* AgCuZnSnTe$_{4}$ (I-4), Sr replacing Ag: hybrid DFT (HSE06) transition level above valence band (+1/0) 0.44 eV, transition level below conduction band (+1/0) 0.00 eV
* AgPtO$_{2}$ (P2/m), Cl replacing O, site 2n at 0.41 0.5 0.77: DD-RSH-CAM (remark: further charges may be stable) transition level above valence band (+1/-1) 1.84 eV, transition level below conduction band (+1/-1) 0.14 eV
* Rb$_{2}$Na$_{3}$ReO$_{6}$ (C2/m), H interstitial: hybrid DFT (HSE06) (remark: further charges may be stable) transition level above valence band (+1/0) 2.70 eV, transition level below conduction band (+1/0) 0.84 eV
* germanium(IV) selenide (Fdd2), Al replacing Ge, site 8a at 0 0 0: DD-RSH-CAM (remark: further charges may be stable) transition level above valence band (0/-1) 0.81 eV, transition level below conduction band (0/-1) 2.20 eV
* CaZrV2O8 (I-4m2), Ca vacancy: r2SCAN with HSE06 band edges (remark: further charges may be stable) transition level above valence band (+4/+3) 0.73 eV, transition level below conduction band (+4/+3) 3.25 eV, transition level above valence band (+3/0) 1.17 eV, transition level below conduction band (+3/0) 2.81 eV, transition level above valence band (0/-2) 1.53 eV, transition level below conduction band (0/-2) 2.45 eV
* skippenite (Bi2TeSe2) (R-3m), Pb on Bi's site: r2SCAN+rVV10 with HSE06 band edges transition level above valence band (0/-1) 0.00 eV, transition level below conduction band (0/-1) 1.19 eV
* silver tantalate (R-3c), antisite Ta on the Ag sublattice: DD-RSH-CAM (remark: further charges may be stable) transition level above valence band (+1/0) 4.24 eV, transition level below conduction band (+1/0) 0.00 eV
* zinc-blende InSb (F-43m), Sn on In's site: r2SCAN+rVV10 with HSE06 band edges (remark: further charges may be stable) transition level above valence band (+1/0) 0.36 eV, transition level below conduction band (+1/0) 0.00 eV
* MgGa2O4 (P4122), Zn on Ga's site, site 4c at 0.25 0.25 0.38: r2SCAN with HSE06 band edges (remark: further charges may be stable) transition level above valence band (0/-1) 1.46 eV, transition level below conduction band (0/-1) 3.29 eV
* HfZrO4 (Pc), F on O's site next to Ti on Hf's site, an ordered alloy: hybrid DFT (HSE06) transition level above valence band (+2/+1) 0.54 eV, transition level below conduction band (+2/+1) 5.05 eV, transition level above valence band (+1/0) 3.36 eV, transition level below conduction band (+1/0) 2.22 eV, transition level above valence band (0/-1) 4.82 eV, transition level below conduction band (0/-1) 0.77 eV
* Ba$_{2}$LaAg$_{5}$S$_{6}$ (C2/m), La vacancy: r2SCAN with HSE06 band edges (remark: further charges may be stable) transition level above valence band (+1/-3) 0.55 eV, transition level below conduction band (+1/-3) 1.70 eV
* Sc$_{11}$Nb$_{3}$O$_{24}$ (P1), Mg replacing Sc, site 1a at 0.02 0.8 0.68: hybrid DFT (HSE06) transition level above valence band (+2/+1) 0.74 eV, transition level below conduction band (+2/+1) 4.06 eV, transition level above valence band (+1/-1) 1.01 eV, transition level below conduction band (+1/-1) 3.79 eV
* foordite tin niobate, Nb vacancy: r2SCAN with HSE06 band edges transition level above valence band (0/-1) 0.71 eV, transition level below conduction band (0/-1) 1.79 eV, transition level above valence band (-1/-3) 1.17 eV, transition level below conduction band (-1/-3) 1.33 eV, transition level above valence band (-3/-5) 1.80 eV, transition level below conduction band (-3/-5) 0.71 eV
* Ca$_{2}$VO$_{4}$Cl (Pbcm), N replacing O, site 8e at 0.46 0.23 0.62: hybrid DFT (HSE06) (remark: further charges may be stable) transition level above valence band (+3/+2) 0.57 eV, transition level below conduction band (+3/+2) 4.36 eV, transition level above valence band (+2/+1) 0.86 eV, transition level below conduction band (+2/+1) 4.07 eV, transition level above valence band (+1/-1) 1.89 eV, transition level below conduction band (+1/-1) 3.04 eV
* sinoite (disilicon dinitride oxide), H interstitial neighboring the H interstitial: hybrid DFT (HSE06) transition level above valence band (+2/0) 1.76 eV, transition level below conduction band (+2/0) 4.84 eV
* 3C-carborundum, Si vacancy neighboring Al replacing Si: hybrid DFT (HSE06) (remark: Al_Si–v_Si(-1) can rearrange into a lower defect; Al_Si–v_Si can rearrange into a lower defect) transition level above valence band (-1/-2) 1.81 eV, transition level below conduction band (-1/-2) 0.42 eV